DFT results

When 2H-WSe2 in P63/mmc (under +3.38% shear between [1-100] and [11-20]) is calculated with rev-vdW-DF2, the onset of strong absorption (10 per μm) is 1.814 eV, the reflectance at 589 nm is 44.33 %, the refractive index at 589 nm is 4.796, the extinction coefficient at 589 nm is 0.929, the refractive index at 193 nm is 1.638 and the extinction coefficient at 193 nm is 2.348. Measurements on unstrained WSe2 (P63/mmc) find a refractive index of 4.5.
When Be2Zn5S5Se2 in R3m is calculated with GGA-PBEsol, the electron effective mass is 0.19 m_e.
When KNaPuCl6 in Cm (+1% biaxial strain in the (001) plane) is calculated with GGA-PBEsol, the volume is 29.2 Å³/atom.
We ran HSE06+D3(BJ) on C8H10ClN3O in P-1 (at 1 GPa) and found that its calculated band gap is 3.68 eV.
When Sr2BO3Br in P321 is calculated with GGA-PBEsol (remark: doubtful: the cell is unstable against strain in DFT), the elastic constant C11 is 40.17 GPa, the elastic constant C12 is 47.74 GPa, the elastic constant C13 is 7.60 GPa, the elastic constant C33 is 31.17 GPa and the elastic constant C44 is -12.25 GPa.
When Lu4ZrAg5 in P4/mmm (on the lattice of Sc4ZrAg5) is calculated with r²SCAN+SOC, the density of states within about 0.2 eV of the Fermi level is 0.696 states/eV per atom.
We ran r²SCAN on Ag2RaSiS4 in I222 and found that its calculated smallest direct gap is 1.843 eV.
We ran TPSS on PdPtSi in Amm2 (uniaxial strain ε = -1.5% along [100]) and found that its calculated band gap is 0.00 eV.